Calculated properties

Crystal  System  Method  Remark  Saddle-point energy relative to the initial site, ZPE not included [eV]
outward diffusion of F at the Si-terminated NiSi2(111) surface  the most weakly bound atom of an adsorbed layer of 9.8 F atoms/nm² (5 per cell), with the others left on the surface, from its most stable site 2.58 to 5.16 Å deep to that up to 2.58 Å deep  r2SCAN+rVV10 on rescaled rev-vdW-DF2 geometries  not checked against measurements; a whole plane shifted sideways, so it may depend on the slab's size; not the effective barrier, as the route passes a lower minimum that would trap the atom  0.59
outward diffusion of O at the Si-terminated hexagonal MoSi2(10-11) surface  oxygen at 1.4 atoms/nm², resurfacing from the most favorable site at most 2.15 Å deep to the most favorable surface site  r2SCAN+rVV10 on rescaled rev-vdW-DF2 geometries  not checked against measurements; a host atom moved far off its site; the saddle leads to a state with a displaced host atom; not the effective barrier, as the route passes a lower minimum that would trap the atom  0.08
inward hopping of P atoms at the CoSi2(110) surface with Co/Si termination  phosphorus at 1.2 atoms per nm², moving from its lowest energy minimum at depths up to 2.15 Å to its lowest at depths of 2.15 to 4.3 Å  RPBE on rescaled rev-vdW-DF2 geometries  not checked against measurements; the saddle leads to a state with a displaced host atom; not the effective barrier, as the route passes a lower minimum that would trap the atom  0.12
sulfur diffusion toward the stepped Mo(321) surface from below  1.8 S nm⁻², emergence from the most stable subsurface site (2.15–4.3 Å deep) to the most stable surface site  rev-vdW-DF2  not checked against measurements; metastable, as a structure with a displaced host atom lies over 1 eV lower; the saddle leads to a state with a displaced host atom; not the effective barrier, as the route passes a lower minimum that would trap the atom  0.19